Simulation summary

| Compound | Theory | Remark | Result |
|---|---|---|---|
| the reaction NO* → N* + O* on Ir(111) | rev-vdW-DF2 | - | N-O bond length in the transition state (breaking bond) 1.87 angstrom; absolute value of the transition-state imaginary frequency, frozen slab 420 cm-1; q_ads(TS), net Bader charge -1.01 e; zero-point energy correction to the forward activation energy -0.06 eV |
| the reaction NO* → N* + O* on Ni/Si-terminated NiSi(111) | rev-vdW-DF2 | - | N-O bond length in the transition state (breaking bond) 1.80 angstrom; absolute value of the transition-state imaginary frequency, frozen slab 468 cm-1; q_ads(TS), net Bader charge -2.52 e; zero-point energy correction to the forward activation energy -0.04 eV |
| dissociation of adsorbed NO into adsorbed N and O on W(110) | rev-vdW-DF2 | the saddle has no imaginary mode on a rigid slab; the saddle is mainly another motion than the bond's breaking | N-O bond length in the transition state (breaking bond) 1.46 angstrom; q_ads(TS), net Bader charge -1.43 e; zero-point energy correction to the forward activation energy -0.01 eV |
| splitting of the NO adsorbate into nitrogen and oxygen adatoms on the silicon-terminated (011) face of PtSi (unit-cell edges b < a < c) | rev-vdW-DF2 | - | N-O bond length in the transition state (breaking bond) 1.96 angstrom; absolute value of the transition-state imaginary frequency, frozen slab 419 cm-1; q_ads(TS), net Bader charge -2.05 e; zero-point energy correction to the forward activation energy -0.03 eV |
| decomposition of the NO adsorbate to N and O adatoms on silicon-terminated tetragonal WSi2(112) | rev-vdW-DF2 | the surface itself rearranges | N-O bond length in the transition state (breaking bond) 1.80 angstrom; absolute value of the transition-state imaginary frequency, frozen slab 387 cm-1; q_ads(TS), net Bader charge -2.57 e; zero-point energy correction to the forward activation energy -0.04 eV |